Calculated properties

amorphous SiO2 with 4.1 OH per nm², reaction O-H* + Hf(NEtMe)4 → O-Hf(NEtMe)3* + HNEtMe (first ligand exchange), 1.45 nm² cell | rev-vdW-DF2//r2SCAN+rVV10 (remark: not checked against measurements; one patch of a glass that a learned potential made) | energy of adsorption before reaction, with negative values for bound states: -1.31 eV | E(separated products) − E(separated reactants): -1.96 eV | energy of the adsorbed products relative to the separated reactants, before desorption: -2.15 eV | desorption energy of the gaseous product: 0.19 eV
gas-phase reaction TaF4(NiPr2) → TaF4 + NiPr2 | ωB97M(2)//PBE0-D3(BJ) (remark: not checked against measurements) | BDE at 298 K: 371.0 kJ/mol
Ge–Sn bond cleavage in GeH$_{2}$(OH)-SnH$_{3}$ (a cluster model of GeSn) by OH⁻ in aqueous solution, with 3 extra water molecules treated explicitly, 1 mol L⁻¹ etchant, direct pathway involving no adduct | ωB97M-V/SMD//B3LYP-D4 (remark: this method missed its lab check) | overall free-energy barrier ΔG‡ (25 °C, largest climb from the reactants or any earlier minimum): 77.1 kJ/mol | log10 of the Eyring rate constant per bond (s⁻¹) at 25 °C and 1 M etchant: -0.7 | log_10 of the per-bond second-order Eyring rate constant (M⁻¹ s⁻¹) at 25 °C in the dilute limit: -0.7
perovskite-type SrTiO$_{3}$, (110) film clamped to the lattice of LaNiO3, space group Imm2, pseudocubic axes a ≤ b | PBEsol on r2SCAN+rVV10 geometries (remark: not checked against measurements) | average Born effective charge of Sr along the a axis: 2.55 e | mean Born effective charge Z*$_{bb}$ of Sr: 2.55 e | mean Born effective charge Z*$_{cc}$ of Sr: 2.51 e | average Born effective charge of Ti along the a axis: 7.19 e | mean Born effective charge Z*$_{bb}$ of Ti: 7.20 e | mean Born effective charge Z*$_{cc}$ of Ti: 7.39 e
anatase-structured TiO$_{2}$, P41212 structure, (001) film constrained to the SrRuO$_{3}$ lattice | GGA-PBEsol (remark: not checked against measurements) | E(strained) − E(stress-free): 68.8 meV per formula unit | avg. in-plane stress (tensile +, compressive −): 8.2 GPa | in-plane biaxial strain (tensile positive): 3.46 %
famatinite-type Cu$_{3}$SbSe$_{4}$, r²SCAN geometry | r2SCAN + SOC + Boltzmann transport with a constant mean free path (remark: not checked against measurements) | orbital MR (B ⊥ I, Bλ = 100 T nm, three-axis average): 1.9 % | orbital MR (B ⊥ I, Bλ = 1000 T nm, three-axis average): 66 % | relative resistivity change from orbital motion in a longitudinal magnetic field, averaged over three axes at Bℓ = 100 T nm: 1.3 % | relative resistivity change from orbital motion in a longitudinal magnetic field, averaged over three axes at Bℓ = 1000 T nm: 23 %
isolated neutral Sr–Xe atom pair, b = 0 trajectory on the lowest electronic state found, as a function of relative translational energy | scalar-relativistic CCSD(T) (remark: not checked against measurements) | distance of closest approach at 1 eV: 2.850 Å | distance of closest approach at 3 eV: 2.454 Å | distance of closest approach at 10 eV: 2.051 Å | distance of closest approach at 30 eV: 1.687 Å | distance of closest approach at 100 eV: 1.298 Å | distance of closest approach at 300 eV: 0.977 Å
amorphous In-Ga-Zn oxide (In:Ga:Zn = 2:1:1), O atom (bonded to 2 In and 2 Zn; 2.57 Å from the defect) at an O vacancy holding one H (charge -1; as H on metal; the missing O was bonded to 1 In, 1 Ga and 2 Zn; nearest metals In at 1.8 Å, Zn at 2.0 Å, Zn at 2.3 Å, Ga at 2.7 Å and Ga at 3.5 Å) | LAK on r2SCAN geometries (remark: such values missed their lab check; a learned potential made the glass; it may ionize in a larger cell; metals trap two of the electrons, and in HSE06 such forms are almost never as stable as charge +1) | ¹⁷O quadrupole coupling constant (C_Q): 2.11 MHz